Simulation summary

According to GGA-PBEsol, NpIr2Ge2 [I4/mmm, no. 139] has a calculated E_gap of 0.00 eV.
As measured, ZnS (phase not stated) has an electron mass of 0.28 m_e (300 K). According to GGA-PBEsol, 10H-ZnS [P63mc] has an electron effective mass of 0.17 m₀.
According to Stillinger-Weber (force field), Hg3ZnSe3Te [Pmm2] has a lowest Γ-point phonon frequency excluding acoustic modes (imaginary reported as negative) of 42.95 cm^-1.
According to optB88-vdW, TlNiScF6 [P312] has a magnetic moment of 0.22 μB per atom.
At the r2SCAN meta-GGA level, Pd3In [Pm-3m, no. 221] shows an a-axis length of 4.006 angstrom, a crystallographic density Dx of 11.21 g/cm³, an avg. NN distance rNN of 2.833 angstrom, a minimum distance from Pd to its nearest neighbors of 2.833 angstrom and a longest Pd–X distance (X = first-shell neighbor) of 2.833 angstrom.
According to PET-OMat-S (machine-learned potential), Ag3CuAl4 [Pmmm, no. 47] has a Hill shear modulus of 14.31 GPa, a Young's modulus (Voigt–Reuss–Hill average) of 40.74 GPa, a Hill-averaged Poisson ratio of 0.424, a polycrystalline P-wave velocity of 4.104 km s⁻¹, an aggregate shear-wave velocity VS of 1.494 km s⁻¹ and a Debye temperature derived from elastic moduli of 200.3 K.
At the HSE06 hybrid DFT level, Pt2Al3 [P-3m1, no. 164] (uniaxial [11-20] strain of -1%) shows a density of electronic states g(E) within roughly 0.2 eV on either side of the Fermi level of 0.147 states/eV per atom.
At the HISS level, C4H12Br2CuN20 [P4nc, no. 104] shows a calculated E_gap of 4.23 eV.
At the HSE06 hybrid DFT level, YbPd2Pt [P4/mmm] (+1.6% biaxial strain in the (001) plane, other dimensions held) (remark: doubtful: the average over energy may be far from the value at the Fermi level itself, and can even change the other way) shows a density of electronic states g(E) within roughly 0.2 eV on either side of the Fermi level of 1.136 states/eV per atom.
At the PET-OMat-S (machine-learned potential) level, CrRu6Sn [P4/mmm, no. 123] (remark: without LO-TO splitting) shows a top zone-centre optical mode of 210 cm^-1.
According to EAM (force field), Co7Pd2 [P-31m, no. 162] has an elastic stiffness coefficient c44 of 50.48 GPa, a Hill-averaged Poisson ratio of 0.353, a polycrystalline P-wave velocity of 5.137 km s⁻¹, an aggregate shear-wave velocity VS of 2.449 km s⁻¹ and a Debye temperature derived from elastic moduli of 356.6 K.
At the HSE06 hybrid DFT level, Ba2LuBiO6 [R-3, no. 148] shows an a-axis length of 6.036 angstrom, a unit cell dimension c of 14.71 angstrom, a crystallographic density Dx of 8.100 g/cm³, an avg. NN distance rNN of 2.237 angstrom and a shortest interatomic distance involving Bi of 2.088 angstrom.
According to MACE-MPA-0 (machine-learned potential), Ni5Mn3 [I4/mmm, no. 139] has a lowest Γ-point phonon frequency excluding acoustic modes (imaginary reported as negative) of 81.49 cm^-1.
At the r2SCAN meta-GGA level, Pb3Be3S2Se4 [Cm, no. 8] shows an a-axis length of 15.21 angstrom, a lattice parameter b of 3.840 angstrom, a unit cell dimension c of 10.34 angstrom, a crystallographic density Dx of 5.659 g/cm³, an avg. NN distance rNN of 2.335 angstrom and a conventional unit-cell parameter β of 91.06 deg.
According to MACE-MPA-0 (machine-learned potential), Cu6SnO8 [Fm-3m] has a lowest Γ-point phonon frequency excluding acoustic modes (imaginary reported as negative) of 98.82 cm^-1.
At the r2SCAN meta-GGA level, FeSnSi2 [Cmcm, no. 63] (at the lattice parameters of FeAlSi2) shows a density of electronic states g(E) within roughly 0.2 eV on either side of the Fermi level of 0.375 states/eV per atom.